First-principles data

Formula, Space group, Case, Theory, Result, experimental value
titanium disilicide, "C2/c, No. 15", -, PBEsol, DOS near E_F (about ±0.4 eV) 0.281 states/eV per atom, -
NaCl-type magnesium selenide, -, "(110) face, t_film = 11.7 Å", PBE, calculated E_g^dir 1.196 eV, "bulk MgSe (zinc blende, F-43m): band gap 4.05 eV (300 K)"
ordered Hf0.75Zr0.25O2, "I-42m, No. 121", -, HSE06@PBE, calculated largest spacing between adjacent energy levels near the Fermi level 6.403 eV; calculated occupied-unoccupied gap 6.403 eV, -
wurtzite silicon carbide, -, "(10-10) face, 16.0 Å layer with hydrogen surface passivation", PBEsol, ionization potential (IP) 4.92 eV, -